| Formula | Symmetry | System | Method | Mean IS (vs. EuF₃) [mm/s] |
|---|---|---|---|---|
| Eu3Ga2 | C2/c | 151Eu Mössbauer spectrum | DFT-r2SCAN | -6.9 |
| Eu2BiS4 | Pnma | 151Eu Mössbauer spectrum | DFT-r2SCAN | -6.8 |
| Eu2InSbO7 | Imma | 151Eu Mössbauer spectrum | DFT-r2SCAN | 0.5 |
| europium orthoborate | No. 2 | recoil-free γ-ray resonance absorption by europium-151 | DFT-r2SCAN | 0.8 |
| AlEu | No. 59 | recoil-free γ-ray resonance absorption by europium-151 | DFT-r2SCAN | -7.1 |
| LiEu₄C₃N₆I₃ | No. 194 | recoil-free γ-ray resonance absorption by europium-151 | DFT-r2SCAN | -12.8 |
| Eu₂LiGe₃ | No. 58 | recoil-free γ-ray resonance absorption by europium-151 | DFT-r2SCAN | -9.0 |
| Eu₂Ge₂Se₅ | No. 14 | recoil-free γ-ray resonance absorption by europium-151 | r²SCAN+rVV10 | -12.7 |
| Eu₃K₉Si₁₂O₃₂F₂ | No. 2 | recoil-free γ-ray resonance absorption by europium-151 | DFT-r2SCAN | 2.2 |
| Eu3TaAs3O | Pnma | 151Eu Mössbauer spectrum | r²SCAN+rVV10 | -10.0 |
| Eu3Ge5 | Cmcm | 151Eu Mössbauer spectrum | DFT-r2SCAN | -9.1 |
| Nb₂ZnEu₃O₉ | No. 164 | recoil-free γ-ray resonance absorption by europium-151 | DFT-r2SCAN | -13.9 |
| alpha-Eu₂GeS₄ | - | recoil-free γ-ray resonance absorption by europium-151 | DFT-r2SCAN | -12.9 |
| VZnEu₂O₂S₂ | No. 156 | recoil-free γ-ray resonance absorption by europium-151 | DFT-r2SCAN | -9.7 |
| VEu₃O₆ | No. 36 | recoil-free γ-ray resonance absorption by europium-151 | DFT-r2SCAN | -6.3 |
| Eu3B2S6 | C2/c | 151Eu Mössbauer spectrum | DFT-r2SCAN | -12.5 |
| Ga₄PdRhEu₂ | No. 38 | recoil-free γ-ray resonance absorption by europium-151 | DFT-r2SCAN | -7.5 |
| Eu₃B₂O₆ | No. 15 | recoil-free γ-ray resonance absorption by europium-151 | DFT-r2SCAN | -12.5 |
| InNi₅Eu | No. 166 | recoil-free γ-ray resonance absorption by europium-151 | DFT-r2SCAN | -3.8 |
| Eu₃YP₄O₁₆ | No. 8 | recoil-free γ-ray resonance absorption by europium-151 | DFT-r2SCAN | 1.2 |
| Eu₃S₂F₄ | No. 139 | recoil-free γ-ray resonance absorption by europium-151 | DFT-r2SCAN | -5.5 |
| MoEuO₄Br | No. 2 | recoil-free γ-ray resonance absorption by europium-151 | DFT-r2SCAN | -1.1 |
| Eu5Bi3 | P63/mcm | 151Eu Mössbauer spectrum | r²SCAN+rVV10 | -10.0 |
| Eu₂BN₂I | No. 11 | recoil-free γ-ray resonance absorption by europium-151 | DFT-r2SCAN | -11.2 |
| Pd₄Eu₃P₄ | No. 47 | recoil-free γ-ray resonance absorption by europium-151 | DFT-r2SCAN | -8.5 |
| AlEu₂SbO₇ | No. 74 | recoil-free γ-ray resonance absorption by europium-151 | DFT-r2SCAN | 0.8 |
| ReEuN₃ | No. 15 | recoil-free γ-ray resonance absorption by europium-151 | DFT-r2SCAN | -8.4 |
| Eu2VO4(SO4) | I-4m2 | 151Eu Mössbauer spectrum | DFT-r2SCAN | -6.5 |
| Eu2GaI | P21/m | 151Eu Mössbauer spectrum | r²SCAN+rVV10 | -9.6 |
| Eu5Ta4O15 | P-3m1 | 151Eu Mössbauer spectrum | DFT-r2SCAN | -13.1 |